| formula | case | functional | remark | result |
|---|---|---|---|---|
| La-doped rocksalt ZnO with La on 4.17% of cation sites and charge-compensating cation vacancies on 2.08% | 0 GPa, Zn45La2O48 quasirandom supercell, single configuration | GGA-PBEsol | not checked against measurements | cell length a 4.318 Å |
| Mg-Si co-doped h-BN-like GaN (8.33% Mg, 8.33% Si of cation sites), constrained to be planar | wz (0001) in-plane lattice, ε∥ = -2%, 1 SQS, Ga40Mg4Si4N48 | r2SCAN+rVV10 | not checked against measurements | cell length a 3.106 Å; lattice parameter c 5.249 Å |
| perovskite-structured LaLuO3 | biaxially strained (110) film, ε = -2%, Pnma structure, pseudocubic axes apc ≤ bpc | r2SCAN+rVV10 | not checked against measurements | a-axis length 4.163 Å; b 4.163 Å; c 4.067 Å; volume per f.u. 70.41 Å^3; average inter-octahedral bond angle at the shared anions 142.9 deg; maximum angular distortion of the unit cell from 90° 2.6 deg |
| zinc blende Al0.67Sc0.33N with C on 4.17% of the anion sites and O on 4.17% of the anion sites | stress-free, one quasi-random Al32Sc16C2N44O2 cell | r2SCAN+rVV10 | not checked against measurements | cell length a 4.538 Å |
| polar orthorhombic ZrO2 with Sn substituting for 6.25% of the cations | (001) thin film under -2% biaxial strain, one quasirandom Zr30Sn2O64 supercell | r2SCAN meta-GGA | not checked against measurements | cell length a 5.191 Å; lattice parameter b 4.966 Å; lattice parameter c 5.160 Å |
| perovskite CaTiO3 with 2 Na for Ca and 2 Nb for Ti in 8 formula units | one quasi-random cell, stress-free, space group P1, pseudocubic axes a ≤ b ≤ c | GGA-PBEsol | not checked against measurements | a-axis length 3.821 Å; b 3.826 Å; c 3.843 Å; volume per f.u. 56.17 Å^3 |
| h-BN-like AlN constrained to flat layers with 16.7% cation-site Y forming continuous columns along [0001] | unstrained Al40Y8N48 supercell | DFT-LDA | not checked against measurements | cell length a 3.362 Å; lattice parameter c 4.396 Å |
| rutile TiO2 with 2 Ga for Ti and 1 O vacancy in 8 formula units | lowest arrangement found, (110) film clamped to the lattice of MoO2, space group P1, the ideal rutile cell's axes a ≤ b | r2SCAN+rVV10 | not checked against measurements; for one orientation of the dopants; the film keeps a shear from its dopants' order | a-axis length 4.755 Å; b 4.766 Å; c 2.781 Å |